DFT results

(10-10) Ag1 In2 Sc3 surface (P-3m1), slab thickness = 12.8 Å by r2SCAN+rVV10 -> DOS near E$_{F}$ (about ±0.2 eV) 0.793 states/eV per atom
(11-20) S3 Sc2 Y1 surface (P-3m1), slab thickness = 5.6 Å by HSE12s -> DOS near E$_{F}$ (about ±0.2 eV) 0.454 states/eV per atom